Computed values

the reaction Mo((CH3)3CN)2(N(CH3)2)(NH3)* → Mo((CH3)3CN)2(NH3)* + N(CH3)2* on Mo/N-terminated β-Mo2N(001) by rev-vdW-DF2 (remark: the program warned about an electronic state; the barrier may be too low, as DFT didn't follow the whole path) -> Mo-N distance in the transition state (breaking bond) 3.55 Å, magnitude of the transition state's imaginary frequency (rigid slab) 117 cm-1, net Bader charge on the adsorbate in the transition state -1.11 e, zero-point correction to the forward barrier -0.08 eV